amorphous In-Zn oxide (In:Zn = 1:3), O atom (bonded to 1 In and 3 Zn; to 2 In and 2 Zn without the defect; 2.40 Å from the defect) at an O vacancy holding one H (charge +1; as H on metal; the missing O was bonded to 1 In and 3 Zn; nearest metals In at 1.9 Å, Zn at 2.0 Å, Zn at 2.0 Å, Zn at 2.3 Å and Zn at 3.4 Å) by LAK on r2SCAN geometries (remark: such values missed their lab check; a learned potential made the glass; includes a lasting rearrangement of the glass) -> C_Q(¹⁷O) -1.26 MHz
amorphous InGaZnO4 cooled from the melt at 270 K/ps, O atom (bonded to 2 In and 1 Ga at 1.91 to 2.10 Å), quenched sample no. 4, free of defects by r2SCAN with semicore states (remark: such values missed their lab check; a learned potential made the glass) -> C_Q(¹⁷O) 4.90 MHz
amorphous InZnO_x (In/Zn = 2/1), O atom (bonded to 2 In and 1 Zn; 3.19 Å from the defect) at an O vacancy holding one H (charge +1; as H on metal; the missing O was bonded to 3 In; nearest metals In at 2.0 Å, In at 2.1 Å, In at 2.8 Å, In at 3.3 Å and In at 3.7 Å) by LAK on r2SCAN geometries (remark: such values missed their lab check; a learned potential made the glass) -> C_Q(¹⁷O) 4.77 MHz
amorphous InZnO_x (In/Zn = 1/1), O atom (bonded to 2 In and 2 Zn; 3.40 Å from the defect) at interstitial H (charge -1; as a hydroxyl; nearest metals In at 2.7 Å, In at 2.7 Å, In at 2.9 Å, In at 3.1 Å and Zn at 3.1 Å) by DFT-r2SCAN (remark: such values missed their lab check; a learned potential made the glass; it may ionize in a larger cell; metals trap two of the electrons, and in HSE06 such forms are almost never as stable as charge +1; includes a lasting rearrangement of the glass) -> C_Q(¹⁷O) -2.28 MHz, η_Q 0.81